DFT results

The Co-C pair (Co on Cu's site and interstitial C) in copper (Cu) [Fm$\bar{3}$m] (3.11 Å pair in a 108-site cell, 3 host atoms common to both first shells, C–Cu coordination number 6) was studied in r²SCAN (remark: a lower filling of the d orbitals may be missing), where its local magnetic moment on Co equals 1.89 μB and its local magnetic moment on C equals 0.01 μB. Co on Ni's site in Ni3Si [Pm-3m] was studied in optB86b-vdW on r²SCAN geometries, where its local magnetic moment on Co equals 0 μB.